Relaxed structures from a DFT study of P on Te's site in Bi3SbTe6 (R-3m)

They can include metastable forms and reference structures, such as a clean host or a free molecule. Learned potentials proposed many of the starting structures, and made any amorphous part.

A periodic cell (Bi18PSb6Te35, charge +1), relaxed in DD-RSH-CAM:
60
Lattice="-4.3691 -2.5225 -10.4233 8.7383 5.045 -10.4233 0 -15.1351 0" pbc="T T T"
Sb 4.342 -7.567 -18.849
Bi 4.406 -0.045 -18.683
Te 4.384 -9.983 -17.1
Te 2.229 -6.339 -17.134
Te 4.39 -2.568 -17.064
Te 2.552 1.455 -16.481
P 4.017 2.301 -14.652
Te -0.116 -12.709 -14.255
Te 0.017 -5.09 -14.255
Te 2.217 -8.832 -14.247
Te 6.502 -8.824 -14.176
Te 4.345 -5.155 -14.186
Te 2.058 -1.338 -14.249
Te 6.58 -1.257 -14.243
Bi 2.252 -11.514 -12.853
Bi 4.28 0.111 -12.835
Sb -0.087 -0.07 -12.573
Bi -0.01 -7.61 -12.485
Sb 4.365 -7.628 -12.489
Bi -2.136 -3.857 -12.506
Bi 6.527 -3.795 -12.487
Bi -2.215 -11.346 -12.449
Bi 2.186 -3.839 -12.448
Bi 6.712 3.857 -12.268
Te 0.037 -10.151 -10.471
Te 4.361 -10.141 -10.46
Te -0.031 -2.535 -10.455
Te 4.349 -2.484 -10.473
Te 8.709 -2.531 -10.451
Te 6.517 1.253 -10.468
Te -2.198 -13.916 -10.449
Te 2.176 -6.352 -10.448
Te 6.528 -6.385 -10.414
Te -2.25 -6.314 -10.416
Te 2.192 1.251 -10.393
Sb 4.145 2.379 -8.646
Bi -2.159 -8.89 -8.47
Bi 4.343 -5.018 -8.465
Bi -0.079 -12.624 -8.397
Bi 2.197 -8.863 -8.391
Sb 0.005 -5.095 -8.427
Bi 2.152 -1.344 -8.399
Bi 6.543 -1.257 -8.391
Bi 6.544 -8.8 -8.268
Bi -2.128 -1.242 -8.308
Te -2.275 -11.399 -6.685
Te 2.203 -11.44 -6.737
Te 0.007 -7.535 -6.712
Te 2.11 -3.86 -6.686
Te -2.069 -3.847 -6.677
Te 4.315 0.035 -6.736
Te 4.356 -7.55 -6.64
Te -0.009 -0.022 -6.597
Te -0.014 -10.078 -3.832
Te 2.091 -6.298 -3.762
Te -0.01 -2.594 -3.754
Te 2.216 1.263 -3.8
Bi -0.022 -12.558 -2.081
Sb -0.041 -5.042 -2.062
Te -0.005 -0.02 -0.063

A periodic cell (Bi18PSb6Te35, charge -1), relaxed in DD-RSH-CAM:
60
Lattice="-4.3691 -2.5225 -10.4233 8.7383 5.045 -10.4233 0 -15.1351 0" pbc="T T T"
Te 4.362 2.516 -20.832
Sb 4.358 -7.585 -18.8
Bi 4.354 -0.024 -18.807
Te 4.375 -10.039 -17.09
Te 2.237 -6.342 -17.091
Te 2.135 1.23 -17.107
Te 4.367 -2.528 -17.037
Te 0.036 -12.697 -14.188
Te 2.273 -8.821 -14.198
Te 6.469 -8.817 -14.185
Te 4.369 -5.102 -14.171
Te 0.008 -5.043 -14.22
Te 2.131 -1.191 -14.189
Te 6.606 -1.191 -14.198
P 4.384 2.53 -14.027
Bi 2.396 -11.455 -12.573
Bi 4.387 0.232 -12.574
Bi 6.38 3.682 -12.566
Bi -2.147 -11.357 -12.464
Bi 0.038 -7.572 -12.475
Sb 4.384 -7.563 -12.462
Bi -2.189 -3.792 -12.459
Bi 6.571 -3.75 -12.473
Bi 2.199 -3.748 -12.464
Sb 0.015 0.009 -12.468
Te -2.194 -13.876 -10.429
Te -4.362 -10.101 -10.427
Te 0.005 -10.1 -10.405
Te 4.369 -10.083 -10.405
Te -2.178 -6.316 -10.436
Te 2.18 -6.298 -10.427
Te 6.55 -6.299 -10.435
Te -0.005 -2.534 -10.427
Te 4.365 -2.516 -10.405
Te 2.175 1.254 -10.401
Te 6.563 1.254 -10.408
Bi -0.013 -12.641 -8.385
Bi -2.179 -8.854 -8.409
Bi 2.187 -8.825 -8.383
Bi 6.525 -8.832 -8.382
Sb -0.021 -5.048 -8.379
Bi 4.351 -5.029 -8.411
Bi -2.218 -1.282 -8.413
Bi 2.156 -1.26 -8.38
Bi 6.559 -1.263 -8.381
Sb 4.353 2.514 -8.391
Te -2.244 -11.383 -6.67
Te 2.236 -11.384 -6.675
Te -0.004 -7.507 -6.668
Te -2.137 -3.807 -6.669
Te 2.128 -3.823 -6.67
Te 4.369 0.059 -6.673
Te 4.364 -7.568 -6.614
Te -0.015 -0.01 -6.612
Te 0.008 -10.086 -3.797
Te -0.03 -2.604 -3.76
Te 2.137 -6.28 -3.75
Te 2.228 1.285 -3.746
Bi -0.01 -12.615 -2.039
Sb 0.01 -5.035 -2.038

A periodic cell (Bi18PSb6Te35, net moment 1 μB), relaxed in DD-RSH-CAM:
60
Lattice="-4.3691 -2.5225 -10.4233 8.7383 5.045 -10.4233 0 -15.1351 0" pbc="T T T"
Te 4.359 2.517 -20.827
Sb 4.353 -7.576 -18.789
Bi 4.355 -0.026 -18.808
Te 4.372 -10.039 -17.094
Te 2.233 -6.338 -17.075
Te 2.122 1.224 -17.1
Te 4.364 -2.528 -17.025
Te 0.041 -12.699 -14.18
Te 2.266 -8.822 -14.209
Te 6.47 -8.823 -14.177
Te 4.365 -5.111 -14.186
Te 0.002 -5.039 -14.225
Te 2.134 -1.187 -14.181
Te 6.603 -1.197 -14.213
P 4.373 2.526 -14.018
Bi 2.374 -11.442 -12.572
Bi 4.388 0.214 -12.584
Bi 6.372 3.679 -12.563
Bi -2.161 -11.35 -12.468
Bi 0.027 -7.575 -12.487
Sb 4.372 -7.561 -12.465
Bi -2.189 -3.797 -12.455
Bi 2.196 -3.765 -12.467
Bi 6.564 -3.758 -12.484
Sb 0.02 0.011 -12.45
Te -2.194 -13.878 -10.433
Te -4.36 -10.105 -10.43
Te 0.003 -10.097 -10.412
Te 4.364 -10.081 -10.4
Te -2.188 -6.319 -10.437
Te 2.175 -6.294 -10.429
Te 6.543 -6.302 -10.437
Te -0.007 -2.532 -10.429
Te 4.366 -2.52 -10.407
Te 6.562 1.249 -10.407
Te 2.183 1.257 -10.399
Bi -0.018 -12.637 -8.39
Bi -2.179 -8.85 -8.39
Bi 2.188 -8.822 -8.373
Bi 6.52 -8.825 -8.374
Sb -0.018 -5.055 -8.365
Bi 4.353 -5.025 -8.402
Bi -2.218 -1.28 -8.423
Bi 2.152 -1.268 -8.382
Bi 6.559 -1.264 -8.376
Sb 4.358 2.517 -8.405
Te -2.247 -11.392 -6.661
Te 2.244 -11.395 -6.687
Te -2.143 -3.807 -6.672
Te 2.117 -3.821 -6.661
Te 4.362 0.07 -6.684
Te -0.016 -15.142 -6.623
Te 4.359 -7.567 -6.599
Te -0.005 -7.51 -6.646
Te 0.008 -10.093 -3.804
Te 2.128 -6.279 -3.767
Te -0.034 -2.599 -3.751
Te 2.251 1.298 -3.73
Bi -0.015 -12.611 -2.037
Sb 0.004 -5.045 -2.041
